Calculated properties

| compound | symmetry | method | result |
|---|---|---|---|
| W2CrCuO8 | C2/c, monoclinic | r2SCAN+U | field gradient Vzz (Cu) -1.00 ×10²¹ V/m²; field gradient's asymmetry (Cu) 0.12; quadrupole coupling size (Cu) 5.34 MHz; highest NQR line (Cu) 2.68 MHz; field gradient Vzz (Cr) -0.82 ×10²¹ V/m²; field gradient's asymmetry (Cr) 0.37 |
| Cr2SrK2O8 | R-3m, rhombohedral | r²SCAN | quadrupole coupling size (Sr) 82.0 MHz; highest NQR line (Sr) 13.7 MHz; field gradient Vzz (Cr) 0.73 ×10²¹ V/m²; field gradient's asymmetry (Cr) 0.00; quadrupole coupling size (Cr) 2.64 MHz; highest NQR line (Cr) 1.32 MHz |
| Tb3Au3Sb4 | I-43d | r²SCAN | bulk over shear modulus 2.00; longitudinal sound speed 3.71 km/s; transverse sound speed 2.03 km/s; mean sound speed 2.26 km/s; Debye temperature 233 K; minimum lattice thermal conductivity 0.52 W/(m K) |
| CaGdO4B | Pnma, orthorhombic | r2SCAN shifted to the HSE06 gap | refractive index at 589 nm (along a) 1.79; refractive index at 589 nm (along b) 1.78; refractive index at 589 nm (along c) 1.80 |